Calculated properties

Within LAK on r2SCAN geometries, a Zn atom (bonded to 4 O; 3.87 Å from the defect) at an O vacancy holding two H (charge +2; as one H on metal and a hydroxyl; the missing O was bonded to 2 In, 1 Ga and 1 Zn; nearest metals In at 2.0 Å, In at 2.2 Å, Ga at 2.2 Å, Zn at 2.9 Å and Ga at 3.4 Å) in amorphous oxide with a metal composition of In:Ga:Zn = 3:1:2 (remark: such values missed their lab check; a learned potential made the glass; the sign means little, as η is near 1) is found to have a ⁶⁷Zn quadrupole coupling constant (C_Q) of -25.8 MHz.